First-principles data

crystal; case; method; remark; log10 of the Ru(0001)/SiO2 uptake rate ratio at 250 °C; log10 of the Ru(0001)/SiO2 uptake rate ratio at 350 °C
clean Ru(0001) vs. amorphous SiO2 with 4.1 OH/nm²; "initial uptake of (2,4-dimethylpentadienyl)(ethylcyclopentadienyl)ruthenium after the inhibitor acetylacetone (enol) (100 Pa; a layer with a one-molecule gap in each cell wherever it stays), gas-phase precursor at a pressure of 10 Pa"; transition-state theory on optB88-vdW//r2SCAN+rVV10 (no better than guessing on published processes); "r2SCAN+rVV10 missed its lab check on sticking probabilities; first steps on ideal surfaces, not a film's selectivity; one patch of a glass that a learned potential made; the slab has a lower form; this approach missed its lab check on selectivity; uptake on Ru(0001) may be too high; uptake on SiO2 is rough"; 4.1; 2.7